First-principles data

rev-vdW-DF2 gives F absorbed interstitially below the ferromagnetic Co(0001) surface (5 F* per cell, areal density 10.5 nm⁻², weakest-binding one moved to its minimum-energy site 2.15–4.3 Å under the surface, other F* staying adsorbed) (remark: metastable, as a structure with a displaced host atom lies lower) a vibrational wavenumber of F in the frozen host (lowest of its three modes) of 374 1/cm, a second lowest of the three F normal-mode frequencies in a rigid host of 386 1/cm and a highest of the three vibrational frequencies of F (host atoms fixed) of 535 1/cm.